Task: estimate the HSE06 result for MgCd2PbSSe3 (space group Pm, No. 6) (on the lattice of MgCd2HgSSe3).
Answer: lowest optical phonon frequency at Γ (imaginary shown as negative) 17.27 1/cm

Task: estimate the HSE06 result for Ba2Y2LiAg3 (space group I4mm).
Answer: lowest optical phonon frequency at Γ (imaginary shown as negative) 46.31 1/cm

Task: estimate the PBEsol result for Nb2AlC (space group R3m, No. 160).
Answer: lowest optical phonon frequency at Γ (imaginary shown as negative) 177.2 1/cm

Q: What does PBEsol give for PdSnSb2 (space group Cmmm)?
A: The lowest optical phonon frequency at Γ (imaginary shown as negative) is 57.80 1/cm.

Task: estimate the HSE06 result for Ta2AuAl (space group I4/mmm, No. 139).
Answer: lowest optical phonon frequency at Γ (imaginary shown as negative) 100.3 1/cm

Q: What does r2SCAN give for Zn2Ga2O5 (space group R3m, No. 160) (on the lattice of Cd2Ga2O5)?
A: The lowest optical phonon frequency at Γ (imaginary shown as negative) is 55.65 1/cm.

Q: What does PET-OMAD-S (machine-learned potential) give for Mg3PtGa3Ge2 (space group P-62m)?
A: The lowest optical phonon frequency at Γ (imaginary shown as negative) is 86.58 1/cm.

Q: What does MACE-MPA-0 (machine-learned potential) give for CMn2 (space group P-3m1)?
A: The lowest optical phonon frequency at Γ (imaginary shown as negative) is 176.2 1/cm.

Task: estimate the PET-MAD-S 1.6 (machine-learned potential) result for TiNbCSi (space group Pmm2, No. 25).
Answer: lowest optical phonon frequency at Γ (imaginary shown as negative) 100.5 1/cm

Q: What does r2SCAN give for SrMgZnAl (space group F-43m) (at 1.5 GPa)?
A: The lowest optical phonon frequency at Γ (imaginary shown as negative) is 106.9 1/cm.

Task: estimate the HSE06 result for AgCu2I4 (space group P-42m, No. 111).
Answer: lowest optical phonon frequency at Γ (imaginary shown as negative) 42.66 1/cm

Q: What does PBEsol+U give for Ti2Os3P2 (space group R3m, No. 160)?
A: The lowest optical phonon frequency at Γ (imaginary shown as negative) is 102.8 1/cm.

Q: What does r2SCAN give for Hf3CO2 (space group Immm, No. 71) (+2% biaxial strain in the (001) plane)?
A: The lowest optical phonon frequency at Γ (imaginary shown as negative) is 29.16 1/cm.

Q: What does HSE06 give for Ba3Au2Cd2As4 (space group P-3m1)?
A: The lowest optical phonon frequency at Γ (imaginary shown as negative) is 33.60 1/cm.

Q: What does PBEsol give for OsAsSb (space group Pmn2_1, No. 31)?
A: The lowest optical phonon frequency at Γ (imaginary shown as negative) is 99.89 1/cm.

Task: estimate the HSE06 result for MgLu2O4 (space group Imma, No. 74).
Answer: lowest optical phonon frequency at Γ (imaginary shown as negative) 87.24 1/cm